Compound  Space group  Method  Magnetic moment per atom [Bohr magnetons per atom]
NaNbO2 (sodium niobium oxide)  P63/mmc, no. 194  r2SCAN+rVV10  0.00